Relaxed structures from a DFT study of a Si vacancy near the interface of nitrided SiO2 on the polar faces of 4H-SiC

They can include metastable forms and reference structures, such as a clean host or a free molecule. Learned potentials proposed many of the starting structures, and made any amorphous part.

A periodic cell (C166H6N26O124Si243, charge -2, net moment 2 μB), relaxed in HSE06:
565
Lattice="10.6704 11.089 0 -11.524 11.089 0 -0.4669 -0.38 26.8402" pbc="T T T"
C -3.53 11.789 0.557
C 7.564 11.788 0.561
C 3.289 7.288 0.702
C 0.205 7.942 0.69
C -9.491 13.149 0.732
C 1.607 13.15 0.733
C 2.863 18.381 0.708
C -0.22 19.033 0.695
C -0.966 2.937 0.821
C -4.761 6.516 0.769
C -1.391 14.028 0.82
C -5.187 17.606 0.764
C 1.216 5.057 0.884
N -2.722 8.785 0.909
N 8.376 8.786 0.911
N -5.69 9.566 0.893
N 5.408 9.566 0.894
N -0.55 10.969 0.919
N 10.546 10.969 0.922
N -6.515 12.465 0.948
N 4.582 12.466 0.949
C 0.791 16.148 0.885
N -1.849 5.822 1.03
N -8.645 10.249 0.965
N 2.453 10.249 0.965
N -4.426 14.697 0.993
N 6.67 14.697 0.996
N -7.328 15.372 0.997
N 3.77 15.373 0.998
N -2.274 16.912 1.028
Si -6.069 7.854 1.308
Si 5.027 7.853 1.305
Si 1.993 8.548 1.346
Si -1.049 9.286 1.315
Si -3.991 10.007 1.277
Si 7.105 10.007 1.279
Si -1.791 12.222 1.329
Si 9.304 12.222 1.331
Si -1.476 20.376 1.318
Si 0.767 3.331 1.446
Si 2.947 5.516 1.446
Si -3.05 7.075 1.423
Si -6.956 10.758 1.388
Si 4.141 10.758 1.388
Si -9.944 11.413 1.382
Si 1.153 11.412 1.381
Si -4.839 12.991 1.369
Si 6.257 12.991 1.373
Si -7.761 13.677 1.387
Si 3.336 13.678 1.387
Si 0.342 14.421 1.446
Si 2.521 16.606 1.447
Si -3.477 18.165 1.422
Si 1.567 19.639 1.352
Si -2.32 4.135 1.455
Si -0.16 6.248 1.485
Si -2.747 15.225 1.453
Si -5.68 15.867 1.456
Si 5.417 15.866 1.46
Si -0.586 17.338 1.486
C -6.103 7.774 3.216
C 4.993 7.774 3.214
C 1.993 8.496 3.239
C -0.97 9.238 3.221
C -3.967 10.031 3.199
C 7.13 10.03 3.201
C -1.839 12.223 3.226
C 9.258 12.222 3.23
C 1.566 19.587 3.244
C -1.397 20.328 3.225
C 0.748 3.333 3.308
C -2.265 4.087 3.316
C 2.883 5.564 3.309
C -0.119 6.288 3.331
C -3.119 7.057 3.292
C -6.954 10.734 3.268
C 4.143 10.734 3.268
C -9.944 11.468 3.266
C 1.153 11.468 3.264
C -4.811 12.946 3.255
C 6.286 12.945 3.259
C -7.809 13.68 3.276
C 3.288 13.681 3.276
C 0.321 14.424 3.307
C -2.692 15.178 3.314
C -5.667 15.919 3.317
C 5.43 15.918 3.319
C 2.457 16.655 3.31
C -0.546 17.378 3.333
C -3.546 18.147 3.292
Si 0.301 1.605 3.901
Si 2.455 3.83 3.928
Si -0.549 4.562 3.938
Si -3.539 5.329 3.938
Si 4.583 6.064 3.921
Si 1.591 6.787 3.922
Si -1.407 7.539 3.919
Si -4.397 8.3 3.876
Si 6.698 8.299 3.875
Si -7.387 9.007 3.881
Si 3.709 9.006 3.879
Si 0.723 9.738 3.886
Si -2.258 10.487 3.859
Si 8.838 10.487 3.862
Si -5.246 11.231 3.894
Si 5.85 11.23 3.896
Si -8.236 11.959 3.909
Si 2.861 11.959 3.908
Si -0.126 12.694 3.898
Si -3.116 13.442 3.903
Si 7.981 13.442 3.907
Si -6.095 14.179 3.913
Si 5.002 14.179 3.915
Si 2.029 14.92 3.928
Si -0.976 15.651 3.935
Si -3.967 16.419 3.937
Si 4.158 17.154 3.923
Si 1.165 17.877 3.923
Si -1.835 18.628 3.92
Si 0.296 20.828 3.889
C 0.3 1.608 5.787
C 2.448 3.835 5.805
C -0.548 4.57 5.81
C -3.539 5.326 5.811
C 4.58 6.066 5.801
C 1.588 6.792 5.805
C -1.409 7.538 5.798
C -4.401 8.285 5.777
C 6.695 8.285 5.777
C -7.385 9.005 5.782
C 3.711 9.005 5.779
C 0.728 9.737 5.776
C -2.26 10.482 5.757
C 8.836 10.481 5.763
C -5.248 11.23 5.787
C 5.849 11.229 5.791
C -8.233 11.964 5.797
C 2.864 11.964 5.794
C -0.126 12.698 5.782
C -3.112 13.442 5.789
C 7.986 13.441 5.794
C -6.091 14.185 5.796
C 5.008 14.185 5.796
C 2.023 14.926 5.804
C -0.976 15.661 5.807
C -3.967 16.417 5.811
C 4.156 17.155 5.803
C 1.162 17.882 5.807
C -1.837 18.629 5.8
C 0.301 20.827 5.781
Si 0.737 3.337 6.419
Si -2.263 4.086 6.417
Si 2.876 5.565 6.423
Si -0.128 6.306 6.42
Si -3.117 7.051 6.427
Si -6.099 7.786 6.429
Si 4.994 7.787 6.426
Si 2.007 8.515 6.432
Si -0.979 9.259 6.419
Si -3.967 10.002 6.413
Si 7.128 10.001 6.416
Si -6.954 10.731 6.422
Si 4.14 10.73 6.423
Si -9.942 11.461 6.407
Si 1.155 11.46 6.406
Si -1.834 12.2 6.399
Si 9.263 12.2 6.403
Si -4.816 12.951 6.425
Si 6.28 12.95 6.428
Si -7.795 13.691 6.421
Si 3.304 13.691 6.418
Si 0.309 14.426 6.413
Si -2.691 15.175 6.413
Si -5.672 15.915 6.431
Si 5.428 15.915 6.433
Si 2.452 16.654 6.424
Si -0.555 17.396 6.417
Si -3.546 18.142 6.427
Si 1.583 19.604 6.432
Si -1.406 20.349 6.42
C -1.407 1.106 8.276
C 0.737 3.34 8.293
C -2.269 4.092 8.283
C -5.247 4.825 8.315
C 2.879 5.563 8.293
C -0.133 6.311 8.287
C -3.114 7.046 8.309
C -6.1 7.781 8.314
C 4.994 7.782 8.308
C -9.089 8.515 8.323
C 2.006 8.513 8.319
C -0.978 9.263 8.299
C -3.97 10 8.296
C 7.126 9.998 8.304
C -6.955 10.729 8.313
C 4.139 10.729 8.312
C -9.938 11.456 8.282
C 1.158 11.457 8.275
C -1.835 12.197 8.268
C -4.817 12.955 8.307
C 6.279 12.954 8.311
C -7.789 13.695 8.293
C 3.311 13.697 8.287
C 0.309 14.433 8.283
C -2.697 15.183 8.279
C -5.676 15.915 8.314
C 2.455 16.656 8.295
C -0.56 17.404 8.286
C -3.543 18.138 8.314
C -1.404 20.353 8.308
Si -1.004 2.842 8.871
Si -3.964 3.596 8.944
Si 1.165 5.103 8.898
Si -1.826 5.81 8.943
Si -2.685 8.775 8.942
Si 8.412 8.776 8.943
Si -11.639 10.988 8.939
Si -0.544 10.986 8.939
Si -3.534 11.72 8.938
Si 7.559 11.721 8.939
Si -6.524 12.458 8.943
Si 4.568 12.456 8.947
Si -9.487 13.171 8.891
Si 1.61 13.174 8.882
Si -1.43 13.929 8.865
Si -4.392 14.686 8.94
Si 0.74 16.19 8.888
Si -2.255 16.897 8.935
Si -4.818 6.551 8.955
Si 6.27 6.552 8.951
Si -7.804 7.283 8.962
Si 3.29 7.28 8.96
Si 0.291 8.025 8.96
Si -5.67 9.499 8.954
Si 5.416 9.498 8.955
Si -8.664 10.239 8.959
Si 2.427 10.237 8.964
Si -7.381 15.421 8.956
Si 3.721 15.418 8.955
Si -0.133 19.115 8.954
C -1.011 2.839 10.714
C -9.476 13.159 10.746
C 1.619 13.17 10.723
C -1.439 13.931 10.706
C 0.743 16.21 10.741
C -3.957 3.6 10.832
C 1.167 5.113 10.752
C -1.822 5.805 10.837
C -4.813 6.549 10.844
C 3.286 7.267 10.847
C 0.275 8.018 10.847
C -2.684 8.782 10.809
C 8.415 8.785 10.831
C -5.677 9.489 10.848
C 5.41 9.488 10.849
C -11.631 10.997 10.838
C -0.539 10.999 10.82
C -3.533 11.728 10.827
C 7.561 11.726 10.83
C -6.529 12.458 10.831
C 4.562 12.455 10.836
C -4.385 14.692 10.828
C -2.25 16.897 10.831
C -5.249 17.641 10.842
C -7.811 7.277 10.862
C -8.67 10.234 10.864
C 2.417 10.23 10.861
C -7.377 15.421 10.858
C 3.725 15.423 10.856
C -0.145 19.114 10.857
Si 0.734 3.343 11.146
Si 0.309 14.43 11.133
Si -1.389 1.15 11.437
Si -2.228 4.072 11.446
Si -1.807 12.233 11.437
Si -4.819 12.964 11.44
Si 6.268 12.966 11.443
Si -2.655 15.156 11.436
Si -3.534 18.142 11.435
Si -5.227 4.829 11.486
Si 2.842 5.55 11.506
Si -0.117 6.289 11.509
Si -3.092 7.065 11.454
Si -6.1 7.757 11.499
Si 4.976 7.756 11.508
Si -9.108 8.5 11.485
Si 1.97 8.495 11.493
Si -0.971 9.289 11.504
Si -3.96 10.001 11.464
Si 7.114 10.004 11.454
Si -6.95 10.729 11.463
Si 4.124 10.723 11.475
Si -9.931 11.489 11.503
Si 1.152 11.487 11.507
Si -7.817 13.693 11.463
Si 3.269 13.692 11.466
Si -5.66 15.916 11.481
Si 2.422 16.635 11.489
Si -0.545 17.372 11.486
Si -1.406 20.376 11.473
C 0.734 3.33 12.866
C 0.298 14.466 12.852
C -1.37 1.175 13.331
C -3.077 7.068 13.313
C 2.087 8.322 13.305
C -1.058 9.3 13.316
C -3.976 10.027 13.344
C 7.108 10.014 13.335
C -6.956 10.716 13.349
C -1.795 12.281 13.326
C -4.84 12.982 13.304
C 6.256 12.976 13.307
C -2.623 15.151 13.349
C -3.521 18.156 13.296
C -2.191 4.051 13.357
C -5.183 4.839 13.394
C 2.824 5.488 13.443
C -0.126 6.247 13.447
C -6.117 7.727 13.418
C 4.973 7.729 13.427
C -9.126 8.491 13.368
C 4.127 10.709 13.359
C 1.197 11.704 13.367
C -7.833 13.698 13.364
C 3.269 13.716 13.37
C -5.619 15.927 13.391
C 2.402 16.602 13.421
C -0.556 17.361 13.435
C -1.412 20.41 13.38
C -9.93 11.509 13.485
Si 0.359 1.845 13.886
Si -2.692 2.364 13.922
Si 2.213 3.734 13.881
Si -0.368 4.394 13.9
Si -3.418 5.352 13.928
Si -7.403 8.986 13.922
Si -2.224 10.547 13.947
Si 8.799 10.561 13.935
Si -5.255 11.252 13.94
Si 5.816 11.25 13.937
Si -0.075 12.954 13.868
Si -3.113 13.451 13.916
Si 1.782 14.831 13.871
Si -0.803 15.492 13.887
Si -3.861 16.427 13.914
Si -1.846 18.682 13.948
Si -1.364 7.642 13.991
Si -4.369 8.278 13.969
Si 6.696 8.268 13.966
Si 3.651 8.986 13.975
Si -8.184 11.979 13.998
Si 2.886 11.969 14.005
Si -6.101 14.221 13.982
Si 4.996 14.225 13.984
Si -6.538 5.965 14.052
Si 4.545 5.971 14.058
Si 1.55 6.739 14.127
Si -10.377 9.75 14.058
Si 1.143 17.827 14.072
C 0.742 3.286 15.175
C 0.301 14.413 15.163
H -4.379 8.276 15.449
H 6.734 8.27 15.445
O -3.136 5.461 15.536
O -7.612 8.946 15.545
O -3.562 16.555 15.527
O -2.705 2.185 15.561
O 3.466 8.938 15.583
O 8.553 10.737 15.571
O -2.536 10.758 15.574
O -7.879 12.06 15.622
O 3.215 12.077 15.622
O -3.143 13.296 15.555
O 4.567 5.68 15.697
N -1.53 7.774 15.707
N -5.217 11.51 15.683
N 5.876 11.499 15.677
N -6.154 14.197 15.744
N 4.958 14.193 15.746
O 4.111 16.753 15.692
N -2.012 18.874 15.664
N 0.309 20.525 15.806
N 1.597 6.801 15.886
N 1.202 17.894 15.855
Si -3.586 11.848 16.175
Si 7.492 11.839 16.178
H 0.728 3.256 16.262
Si -8.968 8.445 16.273
N 0.794 9.507 16.278
Si -6.459 12.558 16.279
Si 4.631 12.553 16.273
H 0.288 14.377 16.25
Si -2.064 6.313 16.421
Si 2.089 8.494 16.374
Si -2.533 17.419 16.421
O -0.729 5.367 16.651
Si -6.508 15.586 16.726
Si 4.574 15.571 16.729
O -1.164 16.545 16.701
Si -1.041 19.872 16.689
Si -0.546 8.743 16.836
Si 0.599 6.205 17.182
Si 0.184 17.357 17.169
O -5.011 5.166 17.73
O -5.384 16.247 17.706
O -3.298 17.863 17.745
O -0.394 18.782 17.718
O -2.857 6.695 17.753
O -8.518 8.444 17.804
O 7.488 11.932 17.761
O -3.601 11.972 17.759
O -7.59 15.023 17.838
O 3.475 14.986 17.821
O -1.737 20.789 17.827
O -0.094 7.506 17.862
O 2.734 8.207 17.857
O -6.619 12.607 17.898
O 4.508 12.598 17.895
O -1.47 9.53 17.959
Si -4.209 6.326 18.513
Si -4.64 17.423 18.515
O 1.156 5.552 18.607
O 0.731 16.757 18.601
O 5.966 7.649 18.709
O -5.106 7.672 18.684
Si 3.552 13.631 18.723
Si -7.524 13.676 18.741
O 0.279 0.662 18.835
O -0.138 11.63 18.796
O 2.09 12.982 18.897
O -9.007 13.074 18.947
Si -1.113 10.407 19.24
Si 10.013 10.479 19.217
Si 2.506 8.749 19.332
Si -8.617 8.862 19.34
O -5.027 10.339 19.311
O 2.1 10.317 19.336
O 6.028 10.303 19.318
Si 7.183 11.441 19.255
Si -3.879 11.494 19.26
O -9.027 10.424 19.384
Si 1.314 11.715 19.495
Si -9.799 11.835 19.563
Si -5.534 8.841 19.715
Si 5.533 8.806 19.755
O 8.57 10.83 19.777
O -2.495 10.944 19.834
O -3.679 5.794 19.942
O -7.129 8.789 19.949
O -4.067 16.879 19.919
Si 0.668 6.334 19.981
Si 0.264 17.474 20.017
O -0.966 6.155 20.139
O 1.443 7.776 20.097
O 3.96 8.734 20.057
O -4.146 12.841 20.119
O 6.955 12.776 20.133
O -1.372 17.298 20.13
O 1.021 18.93 20.082
O 4.139 13.845 20.211
O -6.919 13.87 20.221
O -0.41 9.775 20.606
O -0.805 20.923 20.57
Si -2.308 5.478 20.741
Si -2.712 16.598 20.75
O -2.204 3.846 20.837
O -2.597 14.971 20.876
O 6.258 8.437 21.148
O -4.88 8.461 21.136
O 1.035 11.891 21.106
O -10.097 11.972 21.165
Si -3.216 2.677 21.32
Si -3.623 13.793 21.327
O 1.169 5.63 21.382
O 0.77 16.764 21.393
Si -6.403 13.696 21.734
Si 4.664 13.678 21.721
Si -10.886 10.705 21.827
Si 0.216 10.673 21.815
O 6.082 14.448 21.866
O -4.991 14.476 21.89
O -2.541 6.058 22.227
O -3.441 10.377 22.177
O 7.638 10.392 22.171
O 4.984 12.149 22.171
O -6.08 12.163 22.169
O -2.959 17.217 22.215
O -2.496 1.823 22.499
Si -4.469 9.189 22.496
Si 6.627 9.191 22.505
O -2.917 12.911 22.491
O 3.544 14.201 22.748
O -0.563 0.095 22.771
O -9.839 9.939 22.803
O 1.246 9.92 22.821
O -0.969 11.207 22.762
O -7.539 14.196 22.754
Si 1.28 5.764 22.973
Si -2.533 11.42 22.993
Si 8.545 11.42 23.005
Si 0.863 16.868 22.995
O -5.745 9.815 23.259
O 5.341 9.808 23.253
O -3.77 8.113 23.429
O 1.833 4.361 23.531
Si -3.369 6.566 23.488
O 2.327 6.9 23.451
O 7.34 8.145 23.465
Si -6.221 11.323 23.541
Si 4.859 11.312 23.546
O 1.401 15.455 23.532
Si -3.791 17.684 23.494
O 1.91 18.002 23.462
O -4.702 5.67 23.696
O -0.096 6.101 23.749
O -5.123 16.785 23.686
O -0.521 17.203 23.75
O -7.779 11.295 23.885
O 3.307 11.277 23.91
Si 3.183 3.659 24.029
Si 2.75 14.745 24.029
Si 2.027 10.348 24.173
Si -9.055 10.365 24.16
O -2.882 11.113 24.566
O 8.204 11.104 24.574
O -6.515 7.308 24.683
O 4.571 7.309 24.674
O 4.198 4.675 24.772
Si -5.813 5.853 24.839
Si 5.286 5.862 24.832
O -2.459 6.519 24.805
Si -8.108 7.522 24.798
Si 2.974 7.506 24.789
O 5.725 11.944 24.784
O -5.367 11.951 24.788
O 3.756 15.766 24.778
O -2.881 17.606 24.807
O 2.537 9.034 24.939
O -8.539 9.053 24.924
Si -0.971 6.041 25.104
O -9.999 11.23 25.136
O -8.877 13.63 25.072
O 2.214 13.625 25.067
Si -1.394 17.134 25.11
O -0.047 2.162 25.236
O 1.089 11.221 25.15
O -0.473 13.252 25.235
O -2.818 2.359 25.37
O -3.242 13.455 25.369
O -1.117 4.465 25.491
Si 7.182 11.948 25.522
Si -3.905 11.951 25.517
O -1.534 15.556 25.489
Si 1.433 1.659 25.695
Si 1.003 12.742 25.697
Si -1.358 2.907 25.846
Si -1.782 13.999 25.845
O 2.546 6.699 26.14
O -0.301 7.135 26.138
O 2.117 17.809 26.144
O -0.725 18.229 26.141
O -5.004 5.867 26.229
O -5.427 16.968 26.222
H 0.79 4.683 26.636
H 0.364 15.773 26.637
